Task: estimate the r2SCAN result for Cu substituting for Al (next to 4 Al and 8 Ni) in Ni5Al3 (Cmmm) (1 in 12).
Answer: unit cell dimension a 6.658 Å, cell parameter along the b axis 7.343 Å, cell parameter along the c axis 3.687 Å, average distance from the dopant site to its 12 nearest neighbors 2.526 Å and ΔV_atom/V_atom -0.644 %

Task: estimate the r2SCAN result for the point defect Mn_Ti in Ti₂V₃Fe intermetallic (#166) (1 in 8).
Answer: unit cell dimension a 4.989 Å, cell parameter along the c axis 11.67 Å, average distance from the dopant site to its 16 nearest neighbors 2.910 Å and ΔV_atom/V_atom -0.305 %

Task: estimate the r2SCAN result for F substituting for C (site 1 of 3) in 6H-SiC (P63mc) (1 in 24).
Answer: unit cell dimension a 3.092 Å, cell parameter along the c axis 15.22 Å and ΔV_atom/V_atom 1.657 %

Q: What does PBEsol give for NiAg5Cu6Sn4 (Pm)?
A: The unit cell dimension a is 4.814 Å, the cell parameter along the b axis is 4.439 Å and the cell parameter along the c axis is 11.68 Å.